Simulation summary

rhombohedral Al4Co2NiRh (space group R-3m, No. 166) / DFT-r2SCAN / volume 12.2 Å³ per atom
monoclinic Ca2Cl8PuRb (space group P2/m, No. 10) / r2SCAN+U / volume 31.2 Å³ per atom
trigonal Br6CsTlU (space group P-31c, No. 163) / r2SCAN+U / volume 46.2 Å³ per atom
RbAc2AlS5 (space group I4/mcm) / r2SCAN+rVV10 / volume 26.1 Å³ per atom